Simulation summary

Ti3S5Te in P31m was studied in r2SCAN+D3(BJ), where its volume equals 21 Å³/atom.
Within r²SCAN, a neutral Rh-site vacancy (V_Rh) in Ti4RhCo in P4/mmm (24 atoms/cell) (remark: doubtful) is found to have a net spin moment of the cell of 1.641 μB.
Within HSEsol, PtSbSe(010) surface in Pmn21 (10.3 Å thick film) (remark: doubtful: it includes the strain energy of another functional's geometry) is found to have a surface energy of 1.4 J/m2.
Co2PdSi2(100) surface in P4/mbm (13.2 Å thick film) was studied in LDA, where its work function equals 5.1 eV.
Within GGA-PBEsol, NaCrSe2 in R3m is found to have a lowest optical phonon at the zone centre (negative if imaginary) of 115.3 cm⁻¹.
BaScCuTe3 in P21/m was studied in GGA-PBEsol, where its lowest optical phonon at the zone centre (negative if imaginary) equals 33.22 cm⁻¹.
Within HSE, WRh3Al2(110) surface in P4/mmm (12.1 Å thick film) is found to have a computed band gap of 0.0 eV.
Within OFR2, Pb substituting for Ga in Zr6FeGa2 in P-62m (1 in 6) is found to have a density of states within about 0.4 eV of the Fermi level of 1.066 states/eV per atom.
Within HSE, a Cd substitutional on Tl (Cd_Tl) in TlIn5S6 in P21/m (1 out of 4) is found to have a computed widest gap near the Fermi level of 1.677 eV and a computed gap between filled and empty levels of 0.000 eV.
MnGa12 in Im-3 was studied in PBEsol+DMFT, where its largest lasting moment of a d shell in the paramagnet equals 1.833 μB, its largest instantaneous moment of a d shell equals 2.692 μB and its mass enhancement of the quasiparticles equals 2.113.
Ni substituting for Bi in Bi4Si3O12 in I-43d (1 in 8) was studied in MS-B86bl (remark: doubtful: the moment doesn't fit the electron count, so bands are partly filled on this k-mesh), where its net spin moment of the cell equals 2.852 μB and its largest spin moment on one atom equals 1.766 μB.
Within PET-OMat-S (machine-learned potential), the (11-20) surface of La2Rh in R-3m (10.6 Å film) is found to have a surface energy of 0.8 J/m2.